Calculated properties

formula; space group; case; theory; remark; result
intermediate in the aqueous oxidation of the Si-H bond of Si(SiH3)(OH)2-H (a cluster model of silicon) by peracetic acid; -; "3 further explicit waters, etchant at 1 mol/L, multistep oxidation; at this point: adduct"; B3LYP-D4/C-PCM; -; Si-H bond distance (bond to the leaving group) 1.488 Å
normal spinel MgAl2O4; -; Hf atom occupying a Mg lattice site; HSE06 hybrid DFT; a further charge may be stable; lowest value of q among the stable charge states -1 e
adlayer of iPr-amd on Al/Cu-terminated θ-CuAl2(101); -; 1.88 nm² cell, iPr-amd: N,N'-diisopropylacetamidinate; r2SCAN+rVV10//rev-vdW-DF2; "not checked against measurements; the surface itself rearranges"; average formation energy per adsorbate at a coverage of 2.1 nm⁻², relative to gas-phase CH4, NH3 and H2 6.45 eV
a-In–Ga–Zn–O with cation ratio In:Ga:Zn = 1:3:2; -; "Zn atom (with a share of the trapped electrons; neighbours O at 1.97, 1.98 and 2.19 Å; nearest metal In at 2.62 Å; 2.77 Å from the defect) at interstitial H (charge -1; as a hydroxyl; nearest metals Zn at 2.4 Å, Ga at 2.4 Å, In at 2.7 Å, Zn at 2.8 Å and Zn at 2.8 Å)"; LAK ΔSCF on r2SCAN geometries; "not checked against measurements; a learned potential made the glass; metals trap two of the electrons, and in HSE06 such forms are almost never as stable as charge +1; without the cell's charged background, about 0.2 eV higher per unit of positive charge"; Zn 2p BE shift vs. mean Zn BE of the defect-free film -0.09 eV
zircon (ZrSiO4); -; Pd atom occupying a Si lattice site, in the growth that favours it most, with chemical potentials relative to the elements of -0.08 eV for Pd and -7.11 eV for Si; r2SCAN with HSE06 band edges; "not converged with the cell's size; an unsure finite-size correction; not checked against measurements"; E_f(q = -4, EF = E_VBM) 20.46 eV
Sn-doped polar orthorhombic ZrO2 (Pca2₁) with Sn on 6.25% of cation sites; -; (001) film at +2% biaxial strain, one quasi-random Zr30Sn2O64 cell, uniform polarization reversal with the polar and spacer layers swapping roles; DFT-LDA; "the same calculation in r2SCAN+rVV10 missed its lab check; real films switch at far lower fields"; "intrinsic coercive field from the maximum slope of the switching path, forward 27.9 MV/cm; intrinsic coercive field for backward switching, from the steepest slope of the energy path 27.0 MV/cm"
tetragonal (P42/nmc) Hf0.5Zr0.5O2 with Sc on 6.25% of the cation sites and Cl on 3.12% of the anion sites; -; stress-free, one quasi-random Hf15Zr15Sc2O62Cl2 cell; r2SCAN meta-GGA; "the same calculation in r2SCAN+rVV10 missed its lab check; the tetragonal cell is distorted, and is tetragonal only on average"; "⟨ε^S⟩, static relative permittivity 32.5; lowest principal static dielectric constant at constant strain 20.1; intermediate principal static dielectric constant (strain-clamped) 37.0; largest principal static relative permittivity ε^S 40.3"
F-43m CdTe containing 2.3×10²⁰ cm⁻³ of Na_Cd defects (1.56% of Cd sites); -; periodic array of neutral dopants, at the undoped r2SCAN+rVV10 lattice, no spin-orbit coupling; r2SCAN meta-GGA; not checked against measurements; "distance of EF below the VB edge 0.076 eV; Fermi level position below the conduction band minimum 1.300 eV"
amorphous In-Zn-O with In:Zn = 5:1; -; In atom (bonded to 6 O at 2.02 to 2.46 Å), defect-free, quenched sample 3; r2SCAN meta-GGA; "such values missed their lab check, which had only other elements; a learned potential made the glass"; "indium-115 quadrupolar coupling C_Q 331 MHz; EFG asymmetry parameter η 0.81"
gaseous PH2Et; -; name: ethylphosphine; G0W0@ωB97X-D3(BJ)//ωB97X-D3(BJ); not checked against measurements; "ionization energy of occupied level 9, counted from the highest, degenerate levels grouped 21.4 eV; ionization energy of occupied level 10, counted from the highest, degenerate levels grouped 24.7 eV"
a shorted capacitor of tetragonal (P4mm) PbTiO3 (001) between Pt(001) electrodes; -; 17 cation planes thick, ending in PbO, fcc Pt strained to fit the film, abrupt single-domain model, with Ba in place of all the outermost cations at its top interface, polarized toward the top interface; PBEsol on r2SCAN+rVV10 geometries; "not checked against measurements; carriers spilled into the film in r2SCAN+rVV10, so barriers and fields reflect a pinned band edge, not the interface"; top-interface CBO shift from the stoichiometric-interface value -0.86 eV
4H-SiC (P63mc) doped with lead to 3.0×10²¹ cm⁻³ (6.25% of the carbon sites); -; periodic array of neutral dopants, site beside 4 Si (hexagonal), at the undoped r2SCAN lattice, site symmetry 3m, no spin-orbit coupling; HSE06 on r2SCAN geometries; "not checked against measurements; the structure may be peculiar to so small a cell; another form is close in energy, and other methods may prefer it; the doped cell is a semimetal"; "theoretical mean energy of the lowest Pb p level in the gap (above the valence band edge) 1.36 eV; theoretical bottom of the lowest Pb p level in the gap (above the valence band edge) 1.26 eV; theoretical top of the lowest Pb p level in the gap (above the valence band edge) 1.44 eV; filling of the lowest Pb p level in the gap 100 %; share on Pb of the lowest Pb p level in the gap 35 %"
alpha-cristobalite SiO2 (101) surface carrying 4.9 × 10¹⁴ single silanols/cm²; -; "band of the torsion of OH bonded to Si (mixed with the Si-O stretch of OH bonded to Hf and Si; bend of OH bonded to Hf; one mode per cell) at the reacting site before the step O-HfCl2(OH)* + H2O → O-HfCl(OH)2* + HCl (earlier: HfCl4 binds at O-H and loses Cl as HCl, then H2O replaces the grafted group's Cl with OH, releasing HCl), 1.6 nm² cell"; r2SCAN+rVV10; such values missed their lab check in r2SCAN+rVV10; harmonic vibrational wavenumber ν̃ 814 cm⁻¹
aqueous oxidation of the Si-Si bond of SiH2-SiH2 in the ring SiH2(SiH2)5 (a cluster model of amorphous silicon) by H2O2; -; 3 further explicit waters, etchant at 1 mol/L, multistep oxidation; LC-ωPBE-D3(BJ)/SMD//B3LYP-D4; this method missed its lab check; "Gibbs free energy of activation ΔG‡ at 25 °C for the greatest climb from the reactants or any previously reached minimum 150.3 kJ/mol; decadic logarithm of the Eyring–Polanyi rate per bond in s⁻¹ at 25 °C with etchant at 1 mol dm⁻³ -13.5"
breakdown of Hf(NH)I3 already adsorbed on Hf/N-terminated HfN(100) into HfI3* and NH*; -; -; harmonic transition-state theory on RPBE//rev-vdW-DF2; no saddle was found on the path; "log10 of the forward rate constant in s⁻¹ at 200 °C -11.9; log10 of the forward rate constant in s⁻¹ at 300 °C -7.4; log10 of the forward rate constant in s⁻¹ at 400 °C -4.2; log10 of the reverse reaction rate per site in s⁻¹ at unit coverages and 300 °C 8.9"
4H-SiC; -; defect pair of a vacant C site and a P atom occupying a Si lattice site, on the quasi-cubic site of C and the quasi-cubic site of Si, net spin 0 μB at charge +1 and 1 μB at charge 0, in a metastable form at charge +1; HSE06 hybrid DFT; "the carrier changes its orbital on the way; from an extrapolated curve; such barriers missed their lab check, and real ones can be far lower"; classical barrier for electron capture at charge state +1 (configuration-coordinate diagram) 0.13 eV
tetragonal InAlP2; P-4m2; Cr atom occupying an Al lattice site; HSE06 hybrid DFT; "less sure for a partly filled d or f shell; a charge may not be stable; this method missed its lab check"; "(-1/-2) CTL above the VBM 2.25 eV; (-1/-2) CTL below the CBM 0.02 eV"
reaction Rh(C2H4)2(Cp)* → Rh(cyclo[CCHCHCHCH])(C2H4)2* + H* on Rh(211) precovered with 7.3 CO per nm²; -; 1.78 nm² cell; r2SCAN+rVV10//rev-vdW-DF2; "the same calculation in rev-vdW-DF2 missed its lab check on clean surfaces' barriers; the clean surface was searched harder than the layer; the slab's lower magnetic state isn't used; the clean surface's value is doubtful"; ΔETS relative to the clean surface (gas-phase reference for both) 1.31 eV
amorphous Ga-Zn oxide (Ga:Zn = 5:1); -; "Ga atom (neighbours O at 1.87, 1.91, 1.93, 1.97 and 1.98 Å; nearest metal Ga at 2.82 Å), defect-free, quenched sample 7"; LAK ΔSCF on r2SCAN geometries; "not checked against measurements; a learned potential made the glass"; Ga 2p BE shift vs. mean Ga BE of the defect-free film 0.09 eV
gaseous GeCl3(hfac); -; name: trichloro(hexafluoroacetylacetonato)germane; binary-encounter-Bethe (BEB) theory on Hartree-Fock orbitals with an ωB97M-V threshold; not checked against measurements; "total cross section for ionization by electron impact at 100 eV 24.9 Å²; total cross section for ionization by electron impact at 200 eV 21.6 Å²; total cross section for ionization by electron impact at 500 eV 13.6 Å²; total cross section for ionization by electron impact at 1000 eV 8.51 Å²"
one rhenium atom on an unsupported 1H-WS2 monolayer with two neighbouring sulfur vacancies on the upper side; -; at the transition state for passing through; r2SCAN+rVV10; -; "signed height from the midplane of the layer, positive above 0.55 Å; Bader effective charge of Re, positive for electron loss 0.00 e; Hirshfeld spin population of Re, N↑ − N↓ 0.80 Bohr magnetons; total magnetisation 1 Bohr magnetons; d_min(Re–W) 2.32 Å; d_min(Re–S) 2.33 Å"
bare Ru(0001); -; N atom (bonded to O and Co, and to 2 Ru of the surface) of intact adsorbed Co(CO)3(NO), coverage 0.99 per nm²; r2SCAN+rVV10; partly dissociated, with a bond stretched by over 18%; "N-O bond distance 1.32 Å; N-Co bond distance 1.96 Å; nitrogen–ruthenium bond distance to the surface 2.03 Å; vertical position with respect to the top non-H surface atom prior to adsorption 1.5 Å"
CH3C(C)C(C)CH3 adsorbed on Ru/Si-terminated CsCl-type RuSi(110) precovered with 14.4 Si per nm²; -; 0.97 nm² cell; rev-vdW-DF2; "the surface itself rearranges; the layer rearranges into a higher form than its reference, and a lower one may exist"; "shortest C-Si distance (adsorbate C, surface Si) 1.89 Å; longest C–C bond in the adsorbed species 1.52 Å"
HfZrO4; Pc; Fe atom occupying a Hf lattice site, net spin 5 μB at charge +1 and 6 μB at charge 0; HISS; "the same atoms are lower as another defect; the spin is unsure; such values missed their lab check"; vertical photoluminescence energy for electron capture at charge +1 4.23 eV